Calculated properties

crystal & space group & case & theory & remark & electron effective mass [m_e] & expt. \\
\hline
MoSTe & - & free-standing 2D crystal, -2% uniaxial strain along the shortest lattice vector & PBEsol+D3(BJ) & doubtful & 0.60 & - \\
Zn$_2$InAl$_3$O$_8$ & R-3m & at a pressure of 4 GPa & DFT (PBEsol) & - & 0.31 & - \\
molybdenum(IV) sulfide & R3m & in the MoSe$_2$ lattice & DFT (LDA) & - & 0.57 & MoS2 (P63/mmc): electron mass 0.85 m_e (approximate, electron-doped surface layer, density of order 1e13 cm-2, ARPES) \\
Al$_5$C$_3$N & P6$_3$/mmc & ε_[0001] = +2%, uniaxial & DFT (PBEsol) & - & 0.35 & - \\
CsRbPtI6 & F-43m & -2.4% biaxial strain in the (111) plane & DFT (r2SCAN) & - & 0.35 & - \\
AlNO$_4$ & P3$_1$21 & sheared by +1.5% between the [0001] and [1-100] axes & DFT (PBEsol) & - & 0.55 & - \\
LaYAl$_2$O$_6$ & R32 & -1.5% equibiaxial strain in (0001), other strain components zero & LAK & - & 1.08 & - \\
ScIn$_2$N$_3$ & P3m1 & - & DFT (r2SCAN) & - & 0.16 & - \\